DFT results

reaction MoCp2Cl* + Al(CH3)3Cl* → Mo(CH3)Cp2Cl* + Al(CH3)2Cl* on Mo(110) by harmonic transition-state theory on rev-vdW-DF2 (remark: this method missed its lab check on barriers; a pose with a barely broken bond is lower; close to its periodic image, so may depend on the cell's size; the barrier may be far too high, as the path may not begin at the reactant's lowest pose; only an estimate, as no saddle converged) -> log10 of the forward rate constant in s⁻¹ at 200 °C, per site at unit coverages -11.6, log10 of the forward rate constant in s⁻¹ at 300 °C, per site at unit coverages -7.6, log10 of the forward rate constant in s⁻¹ at 400 °C, per site at unit coverages -4.8
scission of surface-bound RhCl(CO) into surface-bound RhCl and CO on Rh(111) predosed with Cl to 3.0 atoms/nm², 1.01 nm² cell by harmonic transition-state theory on optB88-vdW//rev-vdW-DF2 (remark: the same calculation in rev-vdW-DF2 missed its lab check on clean surfaces' barriers; the saddle has no imaginary mode on a rigid slab) -> log10 k_fwd (s⁻¹) at 200 °C 4.5, log10 k_fwd (s⁻¹) at 300 °C 5.9, log10 k_fwd (s⁻¹) at 400 °C 6.8, log10 of the reverse rate constant in s⁻¹ at 300 °C, per site at unit coverages 10.3
dissociation of adsorbed NH2 into adsorbed NH and H on Ru(10-11) by harmonic transition-state theory on rev-vdW-DF2 (remark: this method missed its lab check on barriers) -> log10 k_fwd (s⁻¹) at 200 °C 7.3, log10 k_fwd (s⁻¹) at 300 °C 8.4, log10 k_fwd (s⁻¹) at 400 °C 9.1, log10 of the reverse rate constant in s⁻¹ at 300 °C, per site at unit coverages 1.6
the reaction SiH3OC(CH3)(CHC(CH3)(O))* → acac* + SiH3* on Sc/Si-terminated ScSi(010) (axes c < a < b), acac: acetylacetonate by harmonic transition-state theory on optB88-vdW//rev-vdW-DF2 (remark: the same calculation in rev-vdW-DF2 missed its lab check on barriers; the program warned about an electronic state; a lower, chelated state may have been missed; it probably has a faster way to split) -> log10 k_fwd (s⁻¹) at 200 °C 11.2, log10 k_fwd (s⁻¹) at 300 °C 11.6, log10 k_fwd (s⁻¹) at 400 °C 11.9
dissociation of adsorbed Al(CH3CH(CH2)CH3)2(Cp) into adsorbed Al(CH3CH(CH2)CH3)2 and adsorbed Cp on Al/Rh-terminated RhAl(110) by harmonic transition-state theory on optB88-vdW//rev-vdW-DF2 (remark: the same calculation in rev-vdW-DF2 missed its lab check on barriers; no saddle was found on the path) -> log10 k_fwd (s⁻¹) at 200 °C 12.9, log10 k_fwd (s⁻¹) at 300 °C 13.0, log10 k_fwd (s⁻¹) at 400 °C 13.0, log10 of the reverse rate constant in s⁻¹ at 300 °C, per site at unit coverages 8.7, log10 of the probability of reaction per surface impingement from the gas at 300 °C 0.0
reaction Ir(CH2CHCHCH2)(Cp)* + O* → Ir(Cp)* + CH2CHCHCH2O* on Ir(211) by harmonic transition-state theory on optB88-vdW//rev-vdW-DF2 (remark: the same calculation in rev-vdW-DF2 missed its lab check on barriers; the barrier may be far too high, as the path may not begin at the reactant's lowest pose; only an estimate, as no saddle converged) -> log10 of the forward rate constant in s⁻¹ at 200 °C, per site at unit coverages -7.6, log10 of the forward rate constant in s⁻¹ at 300 °C, per site at unit coverages -3.6, log10 of the forward rate constant in s⁻¹ at 400 °C, per site at unit coverages -0.9, log10 of the reverse rate constant in s⁻¹ at 300 °C, per site at unit coverages -12.9
reaction Co(iPr-amd)2* → Co(CH3CH(CH3)NC(CH3)NC(CH3)CH3)(iPr-amd)* + H* on Co/Si-terminated CoSi(100), iPr-amd: N,N'-diisopropylacetamidinate by harmonic transition-state theory on optB88-vdW//rev-vdW-DF2 (remark: the same calculation in rev-vdW-DF2 missed its lab check on barriers; close to its periodic image, so may depend on the cell's size) -> log10 k_fwd (s⁻¹) at 200 °C 5.5, log10 k_fwd (s⁻¹) at 300 °C 6.8, log10 k_fwd (s⁻¹) at 400 °C 7.7
the reaction Ni(EtCp)2* → Ni(cyclo[C(CHCH3)CHCHCHCH])(EtCp)* + H* on Si-terminated NiSi2(111) by harmonic transition-state theory on rev-vdW-DF2 (remark: this method missed its lab check on barriers) -> log10 k_fwd (s⁻¹) at 200 °C 8.2, log10 k_fwd (s⁻¹) at 300 °C 9.0, log10 k_fwd (s⁻¹) at 400 °C 9.7, log10 of the reverse rate constant in s⁻¹ at 300 °C, per site at unit coverages 5.5, log10 of the probability of reaction per surface impingement from the gas at 300 °C 0.0
reaction Ti(CH3)Cp2* → TiCp2* + CH3* on Si-terminated C54-TiSi2(111) by harmonic transition-state theory on rev-vdW-DF2 (remark: this method missed its lab check on barriers; no saddle, as the path falls straight to the products) -> log10 k_fwd (s⁻¹) at 200 °C 8.2, log10 k_fwd (s⁻¹) at 300 °C 8.8, log10 k_fwd (s⁻¹) at 400 °C 9.3, log10 of the reverse rate constant in s⁻¹ at 300 °C, per site at unit coverages 6.8
Cl atom transfer from adsorbed SiCl2I2 to the Si-terminated (112) surface of tetragonal WSi2, leaving SiClI2* by harmonic transition-state theory on rev-vdW-DF2 (remark: this method missed its lab check on barriers; an adsorbate has partly split; further bonds break past the saddle) -> log10 k_fwd (s⁻¹) at 200 °C 4.0, log10 k_fwd (s⁻¹) at 300 °C 5.5, log10 k_fwd (s⁻¹) at 400 °C 6.6
reaction Ti(CH3CH(CH2)CH3)CpCl2* → Ti(CH3C(CH2)CH3)CpCl2* + H* on Al-terminated γ-TiAl(110) by harmonic transition-state theory on rev-vdW-DF2 (remark: this method missed its lab check on barriers; the barrier may be too low, as DFT didn't follow the whole path; the barrier may be far too high, as the path may not begin at the reactant's lowest pose) -> log10 k_fwd (s⁻¹) at 200 °C 3.5, log10 k_fwd (s⁻¹) at 300 °C 5.1, log10 k_fwd (s⁻¹) at 400 °C 6.3, log10 of the reverse rate constant in s⁻¹ at 300 °C, per site at unit coverages 6.8
the reaction Ta(CH3O)(NH3)* → Ta(CH3OH)(NH2)* on N-terminated ε-TaN(10-11) by harmonic transition-state theory on optB88-vdW//rev-vdW-DF2 (remark: the same calculation in rev-vdW-DF2 missed its lab check on barriers) -> log10 k_fwd (s⁻¹) at 200 °C 0.5, log10 k_fwd (s⁻¹) at 300 °C 2.5, log10 k_fwd (s⁻¹) at 400 °C 3.9, lg(k_rev/s⁻¹) at 300 °C 8.5